Calculations on beryllium on the lead site (BePb) in rock-salt PbSe (space group Fm-3m) (1 in 16) with LDA (remark: doubtful: it includes the strain energy of another functional's geometry) yield a substitution energy of 0.61 eV. Calculations on Ge substituting for As (9-fold site) in HfMoAs (space group P31m) (1 in 9) with HSE12s yield an electronic DOS in a window of about ±0.4 eV centered on the Fermi energy of 0.415 states/eV per atom. With GGA-PBEsol, we obtain for Pt2NiAg (space group P4/mmm) a longitudinal sound velocity v_l (polycrystalline) of 4.363 km s⁻¹, an aggregate shear-wave velocity V_S of 2.082 km s⁻¹ and a θ_D^el of 287.3 K. Calculations on Rb2VF2Cl4(110) surface (space group C2/m) (22.4 Å film) with r2SCAN+D3(BJ)-ATM yield a valence band maximum below the vacuum level of 6.31 eV. With PET-MAD-S 1.6 (machine-learned potential), we obtain for AgAuCu12Ga2 (space group Imm2) an incompressibility of 129 GPa. With HSE, we obtain for FeNb2O6(010) surface (space group C2/m) (3.7 Å film) an electron affinity of 3.33 eV. Calculations on Sn2Cd2PbSeTe4 (space group Cmmm) with vdW-DF (remark: doubtful: it includes the strain energy of another functional's geometry) yield an excess enthalpy over a mechanical mixture of I4/mmm Sn2Pb3SeTe4 and I4/mmm Sn2Cd3SeTe4 of 8.928 meV atom⁻¹. Calculations on sulfur on the oxygen site (SO) in MgLa2YO (space group P4/mmm) (1 in 6) with HSE yield an electronic DOS in a window of about ±0.4 eV centered on the Fermi energy of 0.711 states/eV per atom.